Computed values

With r2SCAN, we obtain for ZnPtRh2 (Cm, #8) a real permittivity ε′ at 633 nm of -14 and an imaginary part of the dielectric constant at a wavelength of 633 nm of 30.
With r2SCAN, we obtain for TiAl28 (I-43m) a real permittivity ε′ at 633 nm of -52 and an imaginary part of the dielectric constant at a wavelength of 633 nm of 32.
With r2SCAN, we obtain for Pd6SiBi2 (Immm, #71) a real permittivity ε′ at 633 nm of -8.3 and an imaginary part of the dielectric constant at a wavelength of 633 nm of 17.
Calculations on AgScLa4 (P4/mmm, #123) with r2SCAN yield a real permittivity ε′ at 633 nm of -9.3 and an imaginary part of the dielectric constant at a wavelength of 633 nm of 21.
Calculations on Ca2PtCu3Ga4 (P-4m2) with r2SCAN yield a real permittivity ε′ at 633 nm of -16 and an imaginary part of the dielectric constant at a wavelength of 633 nm of 14.
Calculations on Zn6Au6Y (P6/mmm, #191) with r2SCAN yield a real permittivity ε′ at 633 nm of -17 and an imaginary part of the dielectric constant at a wavelength of 633 nm of 21.
Calculations on RhSb (P6_3/mmc, #194) with r2SCAN yield a real permittivity ε′ at 633 nm of -4.8 and an imaginary part of the dielectric constant at a wavelength of 633 nm of 13.
With r2SCAN, we obtain for AuMg2Ge (Pmmn, #59) a real permittivity ε′ at 633 nm of -25 and an imaginary part of the dielectric constant at a wavelength of 633 nm of 18.
Calculations on CaMg3In9 (C2/m) with r2SCAN yield a real permittivity ε′ at 633 nm of -29 and an imaginary part of the dielectric constant at a wavelength of 633 nm of 25.
With r2SCAN, we obtain for NbTiGe (P4/nmm, #129) a real permittivity ε′ at 633 nm of 2.2 and an imaginary part of the dielectric constant at a wavelength of 633 nm of 20.
With r2SCAN, we obtain for Ir2Ca2Si2B (C2/m, #12) a real permittivity ε′ at 633 nm of 4.1 and an imaginary part of the dielectric constant at a wavelength of 633 nm of 11.
With r2SCAN, we obtain for Rh2La2AsPO2 (P4mm, #99) a real permittivity ε′ at 633 nm of 12 and an imaginary part of the dielectric constant at a wavelength of 633 nm of 5.5.
With r2SCAN, we obtain for NiCo2Ti3 (P4/mmm, #123) a real permittivity ε′ at 633 nm of 9.7 and an imaginary part of the dielectric constant at a wavelength of 633 nm of 14.
With r2SCAN, we obtain for SnAg6Sr2 (P-3m1, #164) a real permittivity ε′ at 633 nm of -12 and an imaginary part of the dielectric constant at a wavelength of 633 nm of 16.
With r2SCAN, we obtain for PtNiCo4 (Pmmm, #47) a real permittivity ε′ at 633 nm of -11 and an imaginary part of the dielectric constant at a wavelength of 633 nm of 22.
Calculations on Cu2AgGeS4 (I-42m, #121) with r2SCAN yield a real permittivity ε′ at 633 nm of 4.7 and an imaginary part of the dielectric constant at a wavelength of 633 nm of 0.49.
Calculations on Pd8SbTe2 (C2/m, #12) with r2SCAN yield a real permittivity ε′ at 633 nm of -4.7 and an imaginary part of the dielectric constant at a wavelength of 633 nm of 17.
With r2SCAN, we obtain for La5NiGe2 (Pbam) a real permittivity ε′ at 633 nm of 0.69 and an imaginary part of the dielectric constant at a wavelength of 633 nm of 18.
Calculations on InAuAgMg (F-43m, #216) with r2SCAN yield a real permittivity ε′ at 633 nm of -12 and an imaginary part of the dielectric constant at a wavelength of 633 nm of 32.
Calculations on WTaTe4 (Pmn2_1, #31) with r²SCAN+rVV10 yield a real permittivity ε′ at 633 nm of 7.9 and an imaginary part of the dielectric constant at a wavelength of 633 nm of 10.
With r2SCAN, we obtain for Ga3IrY2 (Cm, #8) a real permittivity ε′ at 633 nm of -0.17 and an imaginary part of the dielectric constant at a wavelength of 633 nm of 18.
Calculations on AuPdCs2Br6 (I4/mmm, #139) with r²SCAN+rVV10 yield a real permittivity ε′ at 633 nm of -1.4 and an imaginary part of the dielectric constant at a wavelength of 633 nm of 3.1.
Calculations on SnInSb (P6_3mc, #186) with r²SCAN+rVV10 yield a real permittivity ε′ at 633 nm of -23 and an imaginary part of the dielectric constant at a wavelength of 633 nm of 30.
With r2SCAN, we obtain for Pr2MgNi2 (P4/mbm) a real permittivity ε′ at 633 nm of -5.1 and an imaginary part of the dielectric constant at a wavelength of 633 nm of 23.